Calculated properties

Formula & Symmetry & System & Theory & Lattice thermal conductivity along the a axis [W/m-K] & Lattice thermal conductivity along the b axis [W/m-K] & Lattice thermal conductivity along [001] [W/m-K] \\
\hline
La3CrWO6S3 & P63/m, No. 176 & absolute temperature 600 K & r²SCAN & 1.5 & 1.5 & 2.7 \\
ordered Ba0.2Ca0.8Se & C2/m, No. 12 & absolute temperature 600 K & r²SCAN+rVV10 & 2.0 & 2.6 & 2.0 \\